{"compound": "monoclinic HfO2", "system": "copper diffusing interstitially, path: the lowest for long-range travel within one plane, charge +1", "method": "GGA-PBEsol", "remark": "not checked against measurements", "activation barrier for hopping [eV]": 1.85, "migration volume (positive if pressure raises the barrier) [Å^3]": 6.8, "biaxial strain sensitivity of the activation energy for migration, (001) plane, tension positive [meV/%]": -116, "strain derivative of the migration barrier for uniaxial stress along [100] (tensile strain positive) [meV/%]": -31}
{"compound": "Al3Sc", "space_group": "No. 221", "system": "aluminum self-interstitial", "method": "r²SCAN", "remark": "this method missed its lab check on diffusion in compounds; no saddle was resolved above the path's highest minimum; the saddle point is unconfirmed", "activation barrier for hopping [eV]": 0.08, "activation energy for diffusion (formation + migration), stoichiometric crystal at 300 °C [eV]": 3.17}
{"compound": "Ta", "space_group": "Im-3m", "system": "Ni migration by the vacancy mechanism, on Ta's site, paired with a vacancy of Ta", "method": "PBEsol on r2SCAN geometries", "remark": "not checked against measurements", "migration barrier in all three dimensions [eV]": 1.38, "highest saddle-point energy for solute jumps, relative to the most stable solute–vacancy pair [eV]": 1.38, "solute–vacancy binding energy (positive = attractive) [eV]": 0.40}
{"compound": "C", "space_group": "No. 227", "system": "migration of the Ge_C–V_C pair, path: the lowest for long-range travel, charge -2", "method": "HSE", "activation barrier for hopping [eV]": 8.63}
{"compound": "Si", "system": "boron diffusing interstitially, path: the lowest for long-range travel, charge -1", "method": "HSE", "activation barrier for hopping [eV]": 0.66}
{"compound": "Ge", "system": "hydrogen diffusing interstitially, path: the lowest for long-range travel, charge +1", "method": "HSE", "activation barrier for hopping [eV]": 0.61}
{"compound": "Si vacancy on the Si-terminated (110) surface of CrB-type YSi", "system": "ideal cut, lowest-energy termination", "method": "RPBE", "remark": "the same calculation in r2SCAN missed its lab check on pure metals' adatoms; a lower path may exist; uses lower magnetic states in which it wasn't relaxed; this ideal face wouldn't be stable in equilibrium", "migration energy E_m for motion across [001] [eV]": 2.54, "E_a of diffusion ⊥ [001], formation energy included, stoichiometric crystal at 300 °C [eV]": 2.85}
{"compound": "surface vacancy on hcp Ru(10-11)", "system": "ideal cut, lowest-energy termination", "method": "GGA-PBEsol", "remark": "the same calculation in r2SCAN missed its lab check on pure metals' adatoms", "E_m∥, migration barrier in the [010] direction [eV]": 1.12, "overall activation energy of [010]-direction diffusion (formation and migration combined) [eV]": 2.46, "migration energy E_m for motion across [010] [eV]": 1.50, "defect formation energy plus migration barrier across [010] [eV]": 2.84}
{"compound": "MoN", "space_group": "No. 62", "system": "aluminum diffusing interstitially, axes b < c < a", "method": "PBEsol on r2SCAN geometries", "remark": "not checked against measurements; the perfect host can distort, which makes this less sure", "energy barrier for migration parallel to [010] [eV]": 2.46, "migration barrier in all three dimensions [eV]": 2.65, "solution energy at the highest saddle point, relative to bulk Al [eV]": 8.99}
{"compound": "NiSi", "space_group": "No. 62", "system": "vacancy-mediated migration of aluminum, on Si's site, paired with a vacancy of Si, axes b < a < c", "method": "PBEsol on r2SCAN geometries", "remark": "not checked against measurements; an upper bound; activation energies built on it missed their lab check", "energy barrier for migration parallel to [010] [eV]": 1.45, "upper bound on the migration barrier for three-dimensional diffusion [eV]": 1.73, "highest saddle-point energy for solute jumps, relative to the most stable solute–vacancy pair [eV]": 0.59}
{"compound": "WSi2", "space_group": "No. 139", "system": "vacancy-mediated migration of silver, on Si's site, paired with a vacancy of Si", "method": "PBEsol on r2SCAN geometries", "remark": "not checked against measurements; activation energies built on it missed their lab check", "migration energy in the (001) plane [eV]": 0.62, "upper bound on the migration barrier for three-dimensional diffusion [eV]": 1.77, "highest saddle-point energy for solute jumps, relative to the most stable solute–vacancy pair [eV]": 0.42}
{"compound": "diffusion of the Ru self-interstitial along the Σ5 (310)[001] symmetric tilt grain boundary in CsCl-type RuAl", "method": "GGA-PBEsol", "remark": "not checked against measurements; may depend on the cell's width", "barrier height for diffusive migration along [001] [eV]": 0.44, "barrier height for diffusive migration along [1-30] [eV]": 1.08, "migration barrier along the easiest direction, referenced to bulk [eV]": 0.37, "migration barrier in the easiest direction minus the bulk's, plus the segregation energy [eV]": -3.44}
{"compound": "TaSi2", "space_group": "No. 180", "system": "vacancy-mediated migration of tungsten, on Ta's site, paired with a vacancy of Ta", "method": "optB86b-vdW on r2SCAN geometries", "remark": "not checked against measurements; a lower path may be missing; activation energies built on it missed their lab check", "migration barrier in all three dimensions [eV]": 5.62, "highest saddle-point energy for solute jumps, relative to the most stable solute–vacancy pair [eV]": 5.62}
{"compound": "Pd_ad on Si-terminated PdSi(011) (MnP prototype)", "system": "ideal cut, lowest-energy termination", "method": "GGA-PBEsol", "remark": "the same calculation in r2SCAN missed its lab check on pure metals' adatoms; this ideal face wouldn't be stable in equilibrium", "E_m∥, migration barrier in the [100] direction [eV]": 0.84, "diffusion activation energy Q = E_f + E_m along [100], stoichiometric crystal at 300 °C [eV]": 2.06, "migration energy E_m for motion across [100] [eV]": 0.77, "E_a of diffusion ⊥ [100], formation energy included, stoichiometric crystal at 300 °C [eV]": 2.00}
{"compound": "rock-salt ZrN", "system": "hydrogen diffusing interstitially, path: the lowest for long-range travel", "method": "RPBE", "remark": "not checked against measurements", "activation barrier for hopping [eV]": 1.22, "migration volume (positive if pressure raises the barrier) [Å^3]": 2.2, "strain derivative of the migration barrier for biaxial strain in the (001) plane (tensile positive), minimum over orientations [meV/%]": -136, "biaxial strain sensitivity of the activation energy for migration, (001) plane, tension positive, signed maximum over orientations [meV/%]": -9, "minimum strain derivative of the migration barrier over orientations, uniaxial stress along [100] (tensile strain positive) [meV/%]": -56, "maximum strain derivative of the migration barrier over orientations, uniaxial stress along [100] (tensile strain positive) [meV/%]": 48}
{"compound": "HfN", "space_group": "No. 225", "system": "vacancy-mediated migration of platinum, on Hf's site, paired with a vacancy of Hf", "method": "PBEsol on r2SCAN geometries", "remark": "not checked against measurements; activation energies built on it missed their lab check", "migration barrier in all three dimensions [eV]": 3.56, "highest saddle-point energy for solute jumps, relative to the most stable solute–vacancy pair [eV]": 3.56}
{"compound": "CuAl2", "space_group": "No. 140", "system": "vacancy-mediated migration of rhodium, on Al's site, paired with a vacancy of Al", "method": "RPBE on r2SCAN geometries", "remark": "not checked against measurements; activation energies built on it missed their lab check", "migration barrier in all three dimensions [eV]": 0.78, "highest saddle-point energy for solute jumps, relative to the most stable solute–vacancy pair [eV]": 0.78}
{"compound": "TiN", "space_group": "No. 225", "system": "vacancy-mediated migration of copper, on N's site, paired with a vacancy of N", "method": "RPBE on r2SCAN geometries", "remark": "not checked against measurements; activation energies built on it missed their lab check", "migration barrier in all three dimensions [eV]": 2.55, "highest saddle-point energy for solute jumps, relative to the most stable solute–vacancy pair [eV]": 1.77}
{"compound": "Mo", "system": "migration of the Ga_Mo–V_Mo pair, path: the lowest for long-range travel", "method": "RPBE", "activation barrier for hopping [eV]": 1.41}
{"compound": "Pd2Si", "space_group": "No. 189", "system": "substitutional Pd on the Si sublattice paired with a single Si vacancy", "method": "r²SCAN", "remark": "this method missed its lab check on diffusion in compounds; may not be converged with the cell's size; the crystal distorts easily, so it may depend on the cell", "activation energy for migration along [001] [eV]": 0.33, "E_a of diffusion along [001], formation energy included, stoichiometric material at 300 °C [eV]": 3.31}
{"compound": "Rh", "space_group": "No. 225", "system": "rhodium vacancy (V_Rh) diffusion, self-diffusion", "method": "optB86b-vdW on r2SCAN geometries", "remark": "not checked against measurements", "migration barrier in all three dimensions [eV]": 1.90}
{"compound": "Zr2Si", "space_group": "No. 140", "system": "substitutional Zr on the Si sublattice paired with a single Si vacancy", "method": "r²SCAN", "remark": "this method missed its lab check on diffusion in compounds; a lower path may exist", "migration barrier in the basal plane [eV]": 5.27, "activation enthalpy of diffusion perpendicular to c, ΔH_f + ΔH_m, at stoichiometry and 300 °C [eV]": 10.64}
{"compound": "bixbyite Sc2O3", "system": "migration of the Cl_O–V_O pair, path: the lowest for long-range travel, charge +3", "method": "r²SCAN", "remark": "not checked against measurements", "activation barrier for hopping [eV]": 2.14}
{"compound": "zinc-blende GaP", "space_group": "F-43m", "system": "H migration by the interstitial mechanism, path: the lowest for long-range travel, charge -1", "method": "r²SCAN", "remark": "not checked against measurements", "activation barrier for hopping [eV]": 0.94, "migration volume (positive if pressure raises the barrier) [Å^3]": -0.4, "biaxial strain sensitivity of the activation energy for migration, (001) plane, tension positive [meV/%]": 3, "minimum strain derivative of the migration barrier over orientations, uniaxial stress along [110] (tensile strain positive) [meV/%]": -27, "maximum strain derivative of the migration barrier over orientations, uniaxial stress along [110] (tensile strain positive) [meV/%]": 29}